Simulation summary

Compound  Space group  System  Theory  Remark  Adsorption energy per F atom (against ½ F2, negative if bound, without zero-point energy) [eV]
NiAl  Pm-3m  free-standing 1.21 nm thick (110) film, 6 atomic layers, with 8.6 F atoms/nm² adsorbed in an ordered layer on the top face  PBEsol on rescaled r²SCAN geometries  not checked against measurements  -3.68
MoP  P-6m2  free-standing 1.75 nm thick (0001) film, 11 atomic layers, both faces Mo-terminated, with 5.5 F atoms/nm² adsorbed in an ordered layer on the top face  RPBE on rescaled r²SCAN geometries  not checked against measurements  -3.74
CoSi2  Fm-3m  free-standing 0.71 nm thick (100) film, 5 atomic layers, both faces Si-terminated, with 7.1 F atoms/nm² adsorbed in an ordered layer on the top face  DFT-r2SCAN  not checked against measurements  -4.38
CoSi  P213  free-standing 1.1 nm thick (100) film, 20 atomic layers, both faces Co/Si-terminated and cut 0.87 Å above the next Co/Si layer, with 5.2 F atoms/nm² adsorbed in an ordered layer on the top face  RPBE on rescaled r²SCAN geometries  not checked against measurements  -3.58
Ir  Fm-3m  free-standing 1.16 nm thick (100) film, 6 atomic layers, with 6.7 F atoms/nm² adsorbed in an ordered layer on the top face  PBEsol on rescaled r²SCAN geometries  not checked against measurements  -2.66
Mo  Im-3m  free-standing 0.67 nm thick (110) film, 3 atomic layers, with 7.1 F atoms/nm² adsorbed in an ordered layer on the top face  RPBE on rescaled r²SCAN geometries  not checked against measurements  -3.83
Cu  Fm-3m  free-standing 3.1 nm thick (111) film, 15 atomic layers, with 9 F atoms/nm² adsorbed in an ordered layer on the top face  RPBE on rescaled r²SCAN geometries  not checked against measurements  -2.46
MoSi2  I4/mmm  free-standing 1.13 nm thick (110) film, 5 atomic layers, with 5.6 F atoms/nm² adsorbed in an ordered layer on the top face  RPBE on rescaled r²SCAN geometries  not checked against measurements  -3.43
RuAl  Pm-3m  free-standing 2.95 nm thick (110) film, 14 atomic layers, with 7.9 F atoms/nm² adsorbed in an ordered layer on the top face  DFT-r2SCAN  not checked against measurements; magnetic here, unlike the bulk, perhaps spuriously  -3.74
Al3Sc  Pm-3m  free-standing 1.89 nm thick (111) film, 8 atomic layers, with 3.5 F atoms/nm² adsorbed in an ordered layer on the top face  PBEsol on rescaled r²SCAN geometries  not checked against measurements  -4.39
W  Im-3m  free-standing 0.67 nm thick (110) film, 3 atomic layers, with 7 F atoms/nm² adsorbed in an ordered layer on the top face  DFT-r2SCAN  not checked against measurements  -4.08
Ru  P63/mmc  free-standing 1.71 nm thick (0001) film, 8 atomic layers, with 7.9 F atoms/nm² adsorbed in an ordered layer on the top face  RPBE on rescaled r²SCAN geometries  not checked against measurements  -2.68
TiN  Fm-3m  free-standing 0.64 nm thick (100) film, 3 atomic layers, with 5.6 F atoms/nm² adsorbed in an ordered layer on the top face  RPBE on rescaled r²SCAN geometries  not checked against measurements  -3.89
WSi2  I4/mmm  free-standing 0.68 nm thick (110) film, 3 atomic layers, with 5.6 F atoms/nm² adsorbed in an ordered layer on the top face  RPBE on rescaled r²SCAN geometries  not checked against measurements  -3.43